DFT results

InGaZnO4 (R3m) with [Ta_Ga] = 4.9×10²⁰ cm⁻³ (4% of all Ga sites), crystal with Ga and Zn in separate layers, periodic array of neutral dopants, at the undoped r2SCAN lattice, no spin-orbit coupling by TASK on r2SCAN geometries (remark: the same calculation in HSE06 missed its lab check) -> calculated E_g(doped) − E_g(undoped), taken between host-like band edges -0.036 eV
2H-WSe2 (space group P63/mmc) doped with 2.0×10²¹ cm⁻³ bromine occupying 6.25% of the selenium sites, bulk layered crystal, periodic array of neutral dopants, at the undoped r2SCAN+rVV10 lattice, no spin-orbit coupling by LAK on r2SCAN+rVV10 geometries (remark: the same calculation in HSE06 missed its lab check) -> calculated E_g(doped) − E_g(undoped), taken between host-like band edges -0.131 eV